First-principles data

* (010)-oriented Hf2ZrIrAu2Al3 surface (space group Amm2, #38), t_film = 11.6 Å: DFT (PBEsol) electron work function 3.79 eV
* (110)-oriented NiCu3 surface (space group P4/mmm, #123), t_film = 3.5 Å: DFT-LDA magnetization M 0.08 μB/atom
* Ge3N4 (space group P31c, #159), Li-on-Ge substitution (site 1 of 2), 1 in every 12 substituted: MACE-MPA-0 (machine-learned potential) substitution energy 4.20 eV
* ordered La3Sn0.5Ge0.5 (space group P4/mmm, #123): mBEEF density of states within about 0.4 eV of the Fermi energy 1.143 states/eV per atom
* (10-10)-oriented YPt2Al surface (space group P63/mmc, #194), t_film = 11.2 Å: DFT (PBEsol) electron work function 3.75 eV
* (10-11)-oriented Ta2W3Mo2 surface (space group R-3m, #166), t_film = 11.4 Å: MS1 (remark: doubtful: it includes the strain energy of another functional's geometry) specific surface energy 3.52 J m⁻²
* ordered Ga0.6Al0.4P0.6Sb0.4 (space group Cm, #8): DFT (r2SCAN) unit-cell edge length a 7.010 Å, unit cell dimension b 4.064 Å, c-axis lattice parameter 16.79 Å, ρ 4.202 g cm⁻³, average nearest-neighbour interatomic distance 2.434 Å, mean nearest-neighbour (NN) distance of gallium for a coordination number of 4 2.479 Å
* Ba2TaN3 (space group C2/c), (001) surface, 13.2 Å film: HSE12s EA 1.31 eV